Computed values

Q: What does r2SCAN + spin-orbit coupling give for holes in LiY(BH4)4 (lithium yttrium borohydride) in P-42m, No. 111?
A: The Seebeck coefficient α for a doping density of 1e+18/cm³ at 600 K is 755 μV/K, the Seebeck coefficient α for a doping density of 1e+19/cm³ at 600 K is 556 μV/K, the Seebeck coefficient α for a doping density of 1e+20/cm³ at 600 K is 359 μV/K and the Seebeck coefficient α for a doping density of 1e+21/cm³ at 600 K is 169 μV/K.

Task: estimate the HSE06 + spin-orbit coupling result for holes in TaNiB2 in Pnma.
Answer: Seebeck coefficient α for a doping density of 1e+18/cm³ at 600 K 8 μV/K, Seebeck coefficient α for a doping density of 1e+19/cm³ at 600 K 8 μV/K, Seebeck coefficient α for a doping density of 1e+20/cm³ at 600 K 8 μV/K and Seebeck coefficient α for a doping density of 1e+21/cm³ at 600 K 11 μV/K

Q: What does HSE06 + spin-orbit coupling give for holes in CaGeO3 (calcium metagermanate) in C2/c, No. 15?
A: The Seebeck coefficient α for a doping density of 1e+18/cm³ at 600 K is 750 μV/K, the Seebeck coefficient α for a doping density of 1e+19/cm³ at 600 K is 552 μV/K, the Seebeck coefficient α for a doping density of 1e+20/cm³ at 600 K is 355 μV/K and the Seebeck coefficient α for a doping density of 1e+21/cm³ at 600 K is 163 μV/K.

Task: estimate the HSE06 + spin-orbit coupling result for holes in Ba2Nb2O7 in Cmc2_1, No. 36.
Answer: Seebeck coefficient α for a doping density of 1e+18/cm³ at 600 K 765 μV/K, Seebeck coefficient α for a doping density of 1e+19/cm³ at 600 K 567 μV/K, Seebeck coefficient α for a doping density of 1e+20/cm³ at 600 K 368 μV/K and Seebeck coefficient α for a doping density of 1e+21/cm³ at 600 K 162 μV/K

Task: estimate the r2SCAN + spin-orbit coupling result for holes in WMo2Te2Se4 in P3m1, No. 156 (remark: The undoped crystal's own electrons and holes change the coefficient by 10 μV/K or more up to 10¹⁹ per cm³ at 600 K and up to 10²⁰ at 900 K, and the second set's often at heavier doping and lower temperature too. Those values, of which some even have their sign reversed, hang on the gap, and on giving electrons and holes the same relaxation time. r2SCAN usually makes a gap too narrow. HSE06 gives these bands a gap of 0.69 eV).
Answer: Seebeck coefficient α for a doping density of 1e+18/cm³ at 600 K 194 μV/K, Seebeck coefficient α for a doping density of 1e+19/cm³ at 600 K 457 μV/K, Seebeck coefficient α for a doping density of 1e+20/cm³ at 600 K 273 μV/K and Seebeck coefficient α for a doping density of 1e+21/cm³ at 600 K 90 μV/K

Q: What does HSE06 + spin-orbit coupling give for holes in Zn3BeTe4 in I-42m, No. 121?
A: The Seebeck coefficient α for a doping density of 1e+18/cm³ at 600 K is 546 μV/K, the Seebeck coefficient α for a doping density of 1e+19/cm³ at 600 K is 350 μV/K, the Seebeck coefficient α for a doping density of 1e+20/cm³ at 600 K is 168 μV/K and the Seebeck coefficient α for a doping density of 1e+21/cm³ at 600 K is 55 μV/K.

Task: estimate the r2SCAN + spin-orbit coupling result for holes in olivine-type Mg2GeS4.
Answer: Seebeck coefficient α for a doping density of 1e+18/cm³ at 600 K 714 μV/K, Seebeck coefficient α for a doping density of 1e+19/cm³ at 600 K 516 μV/K, Seebeck coefficient α for a doping density of 1e+20/cm³ at 600 K 324 μV/K and Seebeck coefficient α for a doping density of 1e+21/cm³ at 600 K 155 μV/K

Q: What does HSE06 + spin-orbit coupling give for mobile electrons in AcOBr (actinium oxybromide) in P4/nmm, No. 129?
A: The Seebeck coefficient α for a doping density of 1e+18/cm³ at 600 K is -494 μV/K, the Seebeck coefficient α for a doping density of 1e+19/cm³ at 600 K is -298 μV/K and the Seebeck coefficient α for a doping density of 1e+20/cm³ at 600 K is -123 μV/K.

Task: estimate the r2SCAN + spin-orbit coupling result for holes in Cd2SnSiAs4 in I-42m, No. 121 (remark: The undoped crystal's own electrons and holes change the coefficient by 10 μV/K or more up to 10¹⁹ per cm³ at 300 K, up to 10²⁰ at 600 K and up to 10²⁰ at 900 K, and the second set's often at heavier doping and lower temperature too. Those values, of which some even have their sign reversed, hang on the gap, and on giving electrons and holes the same relaxation time. r2SCAN usually makes a gap too narrow).
Answer: Seebeck coefficient α for a doping density of 1e+18/cm³ at 600 K -41 μV/K, Seebeck coefficient α for a doping density of 1e+19/cm³ at 600 K -9 μV/K, Seebeck coefficient α for a doping density of 1e+20/cm³ at 600 K 171 μV/K and Seebeck coefficient α for a doping density of 1e+21/cm³ at 600 K 99 μV/K

Q: What does r2SCAN + spin-orbit coupling give for electrons in RbGeCl3 in P21/m?
A: The Seebeck coefficient α for a doping density of 1e+18/cm³ at 600 K is -742 μV/K, the Seebeck coefficient α for a doping density of 1e+19/cm³ at 600 K is -544 μV/K, the Seebeck coefficient α for a doping density of 1e+20/cm³ at 600 K is -349 μV/K and the Seebeck coefficient α for a doping density of 1e+21/cm³ at 600 K is -181 μV/K.

Q: What does r2SCAN + spin-orbit coupling give for electrons in LaCuO2 in P63/mmc?
A: The Seebeck coefficient α for a doping density of 1e+18/cm³ at 600 K is -709 μV/K, the Seebeck coefficient α for a doping density of 1e+19/cm³ at 600 K is -510 μV/K, the Seebeck coefficient α for a doping density of 1e+20/cm³ at 600 K is -315 μV/K and the Seebeck coefficient α for a doping density of 1e+21/cm³ at 600 K is -136 μV/K.

Task: estimate the r2SCAN + spin-orbit coupling result for mobile electrons in CaSeF6 in R-3, No. 148.
Answer: Seebeck coefficient α for a doping density of 1e+18/cm³ at 600 K -797 μV/K, Seebeck coefficient α for a doping density of 1e+19/cm³ at 600 K -599 μV/K, Seebeck coefficient α for a doping density of 1e+20/cm³ at 600 K -401 μV/K and Seebeck coefficient α for a doping density of 1e+21/cm³ at 600 K -205 μV/K

Task: estimate the r2SCAN + spin-orbit coupling result for holes in Cs2S2O8 (cesium peroxodisulfate) in P2_1/c, No. 14 (remark: The holes are so heavy that they may hop rather than move in bands, which the calculation assumes).
Answer: Seebeck coefficient α for a doping density of 1e+18/cm³ at 600 K 863 μV/K, Seebeck coefficient α for a doping density of 1e+19/cm³ at 600 K 664 μV/K, Seebeck coefficient α for a doping density of 1e+20/cm³ at 600 K 466 μV/K and Seebeck coefficient α for a doping density of 1e+21/cm³ at 600 K 269 μV/K

Q: What does r2SCAN + spin-orbit coupling give for holes in SrHI (strontium hydride iodide) in P4/nmm, No. 129?
A: The Seebeck coefficient α for a doping density of 1e+18/cm³ at 600 K is 558 μV/K, the Seebeck coefficient α for a doping density of 1e+19/cm³ at 600 K is 362 μV/K, the Seebeck coefficient α for a doping density of 1e+20/cm³ at 600 K is 179 μV/K and the Seebeck coefficient α for a doping density of 1e+21/cm³ at 600 K is 66 μV/K.

Task: estimate the r2SCAN + spin-orbit coupling result for mobile electrons in In3AsS3 in Cm, No. 8 (remark: The undoped crystal's own electrons and holes change the coefficient by 10 μV/K or more up to 10¹⁸ per cm³ at 900 K, and the second set's often at heavier doping and lower temperature too. Those values hang on the gap, and on giving electrons and holes the same relaxation time. r2SCAN usually makes a gap too narrow. HSE06 gives these bands a gap of 1.25 eV).
Answer: Seebeck coefficient α for a doping density of 1e+18/cm³ at 600 K -345 μV/K, Seebeck coefficient α for a doping density of 1e+19/cm³ at 600 K -164 μV/K and Seebeck coefficient α for a doping density of 1e+20/cm³ at 600 K -54 μV/K

Q: What does r2SCAN + spin-orbit coupling give for holes in K3AuSe2 in R-3c (remark: The holes are so heavy that they may hop rather than move in bands, which the calculation assumes)?
A: The Seebeck coefficient α for a doping density of 1e+18/cm³ at 600 K is 775 μV/K, the Seebeck coefficient α for a doping density of 1e+19/cm³ at 600 K is 577 μV/K, the Seebeck coefficient α for a doping density of 1e+20/cm³ at 600 K is 378 μV/K and the Seebeck coefficient α for a doping density of 1e+21/cm³ at 600 K is 178 μV/K.

Task: estimate the r2SCAN + spin-orbit coupling result for holes in BaAg2O4 in I4_1/a, No. 88 (remark: The undoped crystal's own electrons and holes change the coefficient by 10 μV/K or more up to 10¹⁹ per cm³ at 900 K, and the second set's often at heavier doping and lower temperature too. Those values hang on the gap, and on giving electrons and holes the same relaxation time. r2SCAN usually makes a gap too narrow. HSE06 gives these bands a gap of 2.45 eV; The holes are so heavy that they may hop rather than move in bands, which the calculation assumes).
Answer: Seebeck coefficient α for a doping density of 1e+18/cm³ at 600 K 865 μV/K, Seebeck coefficient α for a doping density of 1e+19/cm³ at 600 K 667 μV/K, Seebeck coefficient α for a doping density of 1e+20/cm³ at 600 K 468 μV/K and Seebeck coefficient α for a doping density of 1e+21/cm³ at 600 K 271 μV/K

Task: estimate the HSE06 + spin-orbit coupling result for holes in ZnAuF5 in P-1, No. 2.
Answer: Seebeck coefficient α for a doping density of 1e+18/cm³ at 600 K 756 μV/K, Seebeck coefficient α for a doping density of 1e+19/cm³ at 600 K 558 μV/K, Seebeck coefficient α for a doping density of 1e+20/cm³ at 600 K 360 μV/K and Seebeck coefficient α for a doping density of 1e+21/cm³ at 600 K 168 μV/K

Q: What does r2SCAN + spin-orbit coupling give for holes in K4CdAs2 in R-3m, No. 166 (remark: The undoped crystal's own electrons and holes change the coefficient by 10 μV/K or more up to 10¹⁹ per cm³ at 900 K, and the second set's often at heavier doping and lower temperature too. Those values, of which some even have their sign reversed, hang on the gap, and on giving electrons and holes the same relaxation time. r2SCAN usually makes a gap too narrow. HSE06 gives these bands a gap of 1.28 eV)?
A: The Seebeck coefficient α for a doping density of 1e+18/cm³ at 600 K is 783 μV/K, the Seebeck coefficient α for a doping density of 1e+19/cm³ at 600 K is 587 μV/K, the Seebeck coefficient α for a doping density of 1e+20/cm³ at 600 K is 388 μV/K and the Seebeck coefficient α for a doping density of 1e+21/cm³ at 600 K is 186 μV/K.

Task: estimate the r2SCAN + spin-orbit coupling result for mobile electrons in PrAsS in Pnma, No. 62 (remark: The undoped crystal's own electrons and holes change the coefficient by 10 μV/K or more up to 10¹⁸ per cm³ at 300 K, up to 10¹⁹ at 600 K and up to 10²⁰ at 900 K, and the second set's often at heavier doping and lower temperature too. Those values hang on the gap, and on giving electrons and holes the same relaxation time. r2SCAN usually makes a gap too narrow. In the DFT code and without spin-orbit coupling, HSE06 gives these bands a gap of 0.05 eV).
Answer: Seebeck coefficient α for a doping density of 1e+18/cm³ at 600 K -66 μV/K, Seebeck coefficient α for a doping density of 1e+19/cm³ at 600 K -138 μV/K, Seebeck coefficient α for a doping density of 1e+20/cm³ at 600 K -115 μV/K and Seebeck coefficient α for a doping density of 1e+21/cm³ at 600 K -36 μV/K

Q: What does r2SCAN + spin-orbit coupling give for mobile electrons in Ca4Bi2Te in I-42d, No. 122 (remark: The undoped crystal's own electrons and holes change the coefficient by 10 μV/K or more up to 10¹⁹ per cm³ at 900 K, and the second set's often at heavier doping and lower temperature too. Those values hang on the gap, and on giving electrons and holes the same relaxation time. r2SCAN usually makes a gap too narrow. HSE06 gives these bands a gap of 1.19 eV)?
A: The Seebeck coefficient α for a doping density of 1e+18/cm³ at 600 K is -770 μV/K, the Seebeck coefficient α for a doping density of 1e+19/cm³ at 600 K is -573 μV/K, the Seebeck coefficient α for a doping density of 1e+20/cm³ at 600 K is -375 μV/K and the Seebeck coefficient α for a doping density of 1e+21/cm³ at 600 K is -184 μV/K.

Task: estimate the r2SCAN + spin-orbit coupling result for mobile electrons in wurtzite indium(III) arsenide in P6_3mc, No. 186 (remark: The undoped crystal's own electrons and holes change the coefficient by 10 μV/K or more up to 10¹⁸ per cm³ at 600 K and up to 10¹⁸ at 900 K, and the second set's often at heavier doping and lower temperature too. Those values hang on the gap, and on giving electrons and holes the same relaxation time. r2SCAN usually makes a gap too narrow. HSE06 gives these bands a gap of 0.36 eV).
Answer: Seebeck coefficient α for a doping density of 1e+18/cm³ at 600 K -120 μV/K and Seebeck coefficient α for a doping density of 1e+19/cm³ at 600 K -64 μV/K

Q: What does HSE06 + spin-orbit coupling give for holes in CaAl2Si2-type BaMg2As2 in P-3m1?
A: The Seebeck coefficient α for a doping density of 1e+18/cm³ at 600 K is 592 μV/K, the Seebeck coefficient α for a doping density of 1e+19/cm³ at 600 K is 395 μV/K, the Seebeck coefficient α for a doping density of 1e+20/cm³ at 600 K is 212 μV/K and the Seebeck coefficient α for a doping density of 1e+21/cm³ at 600 K is 89 μV/K.

Task: estimate the r2SCAN + spin-orbit coupling result for mobile electrons in IrSbAs in P2_1/c, No. 14 (remark: The undoped crystal's own electrons and holes change the coefficient by 10 μV/K or more up to 10¹⁹ per cm³ at 900 K, and the second set's often at heavier doping and lower temperature too. Those values hang on the gap, and on giving electrons and holes the same relaxation time. r2SCAN usually makes a gap too narrow. HSE06 gives these bands a gap of 1.22 eV).
Answer: Seebeck coefficient α for a doping density of 1e+18/cm³ at 600 K -667 μV/K, Seebeck coefficient α for a doping density of 1e+19/cm³ at 600 K -473 μV/K, Seebeck coefficient α for a doping density of 1e+20/cm³ at 600 K -299 μV/K and Seebeck coefficient α for a doping density of 1e+21/cm³ at 600 K -157 μV/K

Q: What does r2SCAN + spin-orbit coupling give for holes in KLaPdO3 in C2/m, No. 12 (remark: The undoped crystal's own electrons and holes change the coefficient by 10 μV/K or more up to 10¹⁹ per cm³ at 600 K and up to 10²⁰ at 900 K, and the second set's often at heavier doping and lower temperature too. Those values, of which some even have their sign reversed, hang on the gap, and on giving electrons and holes the same relaxation time. r2SCAN usually makes a gap too narrow. HSE06 gives these bands a gap of 2.19 eV)?
A: The Seebeck coefficient α for a doping density of 1e+18/cm³ at 600 K is -86 μV/K, the Seebeck coefficient α for a doping density of 1e+19/cm³ at 600 K is 549 μV/K, the Seebeck coefficient α for a doping density of 1e+20/cm³ at 600 K is 379 μV/K and the Seebeck coefficient α for a doping density of 1e+21/cm³ at 600 K is 184 μV/K.

Q: What does r2SCAN + spin-orbit coupling give for holes in MgS2O7 (magnesium pyrosulfate) in P-1, No. 2 (remark: The holes are so heavy that they may hop rather than move in bands, which the calculation assumes)?
A: The Seebeck coefficient α for a doping density of 1e+18/cm³ at 600 K is 781 μV/K, the Seebeck coefficient α for a doping density of 1e+19/cm³ at 600 K is 582 μV/K, the Seebeck coefficient α for a doping density of 1e+20/cm³ at 600 K is 383 μV/K and the Seebeck coefficient α for a doping density of 1e+21/cm³ at 600 K is 180 μV/K.

Q: What does r2SCAN + spin-orbit coupling give for mobile electrons in GeSbS in Pnna, No. 52?
A: The Seebeck coefficient α for a doping density of 1e+18/cm³ at 600 K is -642 μV/K, the Seebeck coefficient α for a doping density of 1e+19/cm³ at 600 K is -444 μV/K, the Seebeck coefficient α for a doping density of 1e+20/cm³ at 600 K is -253 μV/K and the Seebeck coefficient α for a doping density of 1e+21/cm³ at 600 K is -91 μV/K.

Q: What does HSE06 + spin-orbit coupling give for mobile electrons in Sc(IO3)3 (scandium iodate) in R-3, No. 148?
A: The Seebeck coefficient α for a doping density of 1e+18/cm³ at 600 K is -736 μV/K, the Seebeck coefficient α for a doping density of 1e+19/cm³ at 600 K is -537 μV/K, the Seebeck coefficient α for a doping density of 1e+20/cm³ at 600 K is -341 μV/K and the Seebeck coefficient α for a doping density of 1e+21/cm³ at 600 K is -153 μV/K.

Task: estimate the HSE06 + spin-orbit coupling result for holes in normal spinel Mg2TiO4 in Fd-3m.
Answer: Seebeck coefficient α for a doping density of 1e+18/cm³ at 600 K 884 μV/K, Seebeck coefficient α for a doping density of 1e+19/cm³ at 600 K 685 μV/K, Seebeck coefficient α for a doping density of 1e+20/cm³ at 600 K 487 μV/K and Seebeck coefficient α for a doping density of 1e+21/cm³ at 600 K 290 μV/K

Task: estimate the r2SCAN + spin-orbit coupling result for mobile electrons in CoSc7Cl12 in R-3, No. 148 (remark: The undoped crystal's own electrons and holes change the coefficient by 10 μV/K or more up to 10²⁰ per cm³ at 300 K, up to 10²¹ at 600 K and up to 10²¹ at 900 K, and the second set's often at heavier doping and lower temperature too. Those values, of which some even have their sign reversed, hang on the gap, and on giving electrons and holes the same relaxation time. r2SCAN usually makes a gap too narrow. HSE06 gives these bands a gap of 0.65 eV; The electrons are so heavy that they may hop rather than move in bands, which the calculation assumes).
Answer: Seebeck coefficient α for a doping density of 1e+18/cm³ at 600 K 212 μV/K, Seebeck coefficient α for a doping density of 1e+19/cm³ at 600 K 211 μV/K, Seebeck coefficient α for a doping density of 1e+20/cm³ at 600 K 194 μV/K and Seebeck coefficient α for a doping density of 1e+21/cm³ at 600 K -43 μV/K

Task: estimate the r2SCAN + spin-orbit coupling result for mobile electrons in ordered Ga0.5Al0.5P in R3m, No. 160.
Answer: Seebeck coefficient α for a doping density of 1e+18/cm³ at 600 K -596 μV/K, Seebeck coefficient α for a doping density of 1e+19/cm³ at 600 K -399 μV/K, Seebeck coefficient α for a doping density of 1e+20/cm³ at 600 K -209 μV/K and Seebeck coefficient α for a doping density of 1e+21/cm³ at 600 K -83 μV/K

Task: estimate the r2SCAN + spin-orbit coupling result for mobile electrons in SrWON2 in P1, No. 1 (remark: The undoped crystal's own electrons and holes change the coefficient by 10 μV/K or more up to 10¹⁹ per cm³ at 900 K, and the second set's often at heavier doping and lower temperature too. Those values hang on the gap, and on giving electrons and holes the same relaxation time. r2SCAN usually makes a gap too narrow. HSE06 gives these bands a gap of 1.41 eV).
Answer: Seebeck coefficient α for a doping density of 1e+18/cm³ at 600 K -623 μV/K, Seebeck coefficient α for a doping density of 1e+19/cm³ at 600 K -428 μV/K, Seebeck coefficient α for a doping density of 1e+20/cm³ at 600 K -234 μV/K and Seebeck coefficient α for a doping density of 1e+21/cm³ at 600 K -61 μV/K